We ran ωB97M-V/SMD//B3LYP-D4 with no outer waters on aqueous [Ge(C2O4)2(OH)2]²⁻ (octahedral, singlet, ligand bound by 4 carboxyl O; ligand, in any protonation state: oxalate) and found that its Wiberg bond order, Ge–carboxyl O (minimum) is 0.43, its highest Ge–O(carboxyl) Wiberg bond order is 0.45 and its Ge–OH Wiberg bond index is 0.68.